Simulation summary

| Crystal | Symmetry | System | Theory | Remark | Donor level (1+/0) above E_v [eV] | Donor level (1+/0) below E_c [eV] |
|---|---|---|---|---|---|---|
| monoclinic hafnium(IV) oxide | P21/c, No. 14 | complex of an Al-for-Hf substitution and an Al-for-Hf substitution, total magnetization (μB): 1 for q = +1, 0 for q = 0 | hybrid DFT (HSE06) | the same atoms are lower as another defect | 0.91 | 4.81 |